otherwise Cl-covered Si(001)-2×1, reaction Si(SiH3)4(g) → Si(SiH3)3* + SiH3* (dissociative adsorption) at the two atoms of one dimer (bare Si and bare Si), 2.36 nm² cell | r2SCAN+rVV10 (remark: so low a frequency is only rough) | transition-state ν_imag (lower bound) 131 cm-1
adsorbed Ru cluster of 6 atoms on alpha-cristobalite SiO2 (101) having 4.9 NH2 sites per nm², lowest-energy isomer identified, without surface reaction | rev-vdW-DF2 (remark: the same calculation in r2SCAN+rVV10 missed its lab check; may include a change of the surface itself; an atom lies within the surface; includes the cost of raising sunken adatoms to the surface; the surface is metastable, as it has a lower form) | Eb = [n E_adatom/slab − E_cluster/slab − (n − 1) E_slab]/n 1.88 eV | ΔE for detaching one adatom to infinite separation on the surface 3.02 eV
a-InGaZnO4 (low density, 4.75 g/cc), O atom (bonded to 2 In, 1 Ga and 1 Zn; 3.06 Å from the defect) at an O vacancy holding one H (charge +1; as H on metal; the missing O was bonded to 3 In; nearest metals In at 2.2 Å, In at 2.2 Å, In at 3.0 Å, Zn at 3.2 Å and In at 3.7 Å) | HSE06 on r2SCAN geometries (remark: such values missed their lab check; a learned potential made the glass) | oxygen-17 quadrupolar coupling C_Q -3.36 MHz
ZB GaAs, point defect Ru(i), energetically preferred configuration in each charge state | r2SCAN | algebraically smallest eigenvalue of Pij, the elastic dipole tensor, in the +1 charge state with EF at the valence-band edge (positive if the crystal expands) 1.6 eV | elastic dipole P_mid (intermediate eigenvalue, positive for outward expansion of the crystal), charge +1, EF = VBM 1.6 eV | P_max(q = +1, EF = E_VBM), largest eigenvalue of the elastic dipole tensor (positive = expansion) 7.3 eV
GaN(10-10), with one F on each top Ga and one H on each top N, surface F atom (bonded to Ga; accepting an H bond from N; level with the surface's top heavy atom; one of 6 alike) | r2SCAN on r2SCAN+rVV10 geometries | initial-state Bader charge of F (no core hole) -0.73 e | Bader charge on F in the core-hole state, including the charge of the hole 0.02 e
surface-hydroxylated (0001) α-Al2O3 (areal density of bridging OH = 15.3 nm⁻²), Si atom (bonded to 3 Cl and Si, and to O of the surface) of intact adsorbed Si2Cl6, adsorbed at a surface density of 0.73 × 10¹⁴ per cm² | r2SCAN on r2SCAN+rVV10 geometries (remark: partly dissociated, with a bond stretched by over 18%; a bond of the surface opens) | initial-state Bader charge of Si (no core hole) 2.37 e | Bader charge on Si in the core-hole state, including the charge of the hole 1.52 e | adsorbate Bader electron gain in the core-hole state (overstates charge transfer) 0.29
diamond (C), point defect Si(i), using elemental reference phases for the atomic chemical potentials | HSE06 (remark: a lower state may be missing; not converged with the cell's size; not checked against measurements) | formation energy for EF in the middle of the band gap 15.99 eV | stable charge state q at midgap EF 0.00 e | defect formation energy ΔHD,q (q = 0, EF = EV) 15.99 eV | defect formation energy ΔHD,q (q = -2, EF = EV) 24.19 eV
Σ11 (77-1)/(-5-57)[1-10] asymmetric tilt grain boundary in rock-salt TiN | PBEsol (remark: not checked against measurements) | work of separation 3.94 J/m^2
4H-SiC (P63mc), point defect In(C), 4H structure, defect on C_h with net charge +1 and 2 unpaired electrons, carrier scattering not included, mean over crystal directions | r2SCAN + T-matrix and Boltzmann transport (remark: this method missed its lab check on dopants that give free carriers; the defect's scattering is probably a little low; leaves out scattering by the defect's spin or reorientation) | κ_lat(300 K) at a defect concentration of 1×10¹⁷ cm⁻³ 425 W m-1 K-1 | lattice thermal conductivity at 300 K for a defect concentration of 1 × 10¹⁸ cm⁻³ 398 W m-1 K-1 | lattice thermal conductivity at 300 K for a defect concentration of 1 × 10¹⁹ cm⁻³ 286 W m-1 K-1 | lattice thermal conductivity (LTC) with 1 × 10^20 defects/cm^3 at T = 300 K 119 W m-1 K-1
amorphous Si3N4 with 4.3 NH2 and 4.3 NH per nm², MoCl5 adsorbed on a full inhibitor layer of CF3COOH (bound by CF3COOH + NH2* → C2O2F3* + NH3; 3.4 per nm²), 1.16 nm² cell | HSE06-D3(BJ)//r2SCAN+rVV10 (remark: not checked against measurements; one patch of a glass that a learned potential made; the slab has a lower form) | adsorption energy of the intact molecule, negative when bound -0.64 eV
tetragonal lanthanum silicide (LaSi2) (I41/amd) | PBEsol + defect scattering theory (remark: not checked against measurements) | off-stoichiometry residual resistivity coefficient per at.% La excess, for La-rich material with V_Si vacancies at low defect concentration 57.6 micro-ohm cm
CaF2(111) slab, reaction Ca* + F* + HBr(g) → CaBr* + HF(g) at a top Ca atom (originally bonded to 7 F), 1.52 nm² supercell | ωB97M-V//r2SCAN+rVV10 (remark: not checked against measurements) | reaction energy of ligand uptake -0.28 eV